Computed values

formula	symmetry	case	functional	mean atomic volume [Å³/atom]
TaNb3O8	Pmmm	+0.5% biaxial strain in the (001) plane	GGA-PBEsol	12